Calculated properties

TiMoGeC3 in P3m1, +1.6% biaxial strain in the (0001) plane
functional: DFT-PBEsol
remark: without LO-TO splitting
maximum zone-center phonon frequency (no LO-TO splitting): 743 cm⁻¹

Sn5Ge4Si3 in P3m1
functional: PET-OMAD-S (machine-learned potential)
remark: without LO-TO splitting
maximum zone-center phonon frequency (no LO-TO splitting): 357 cm⁻¹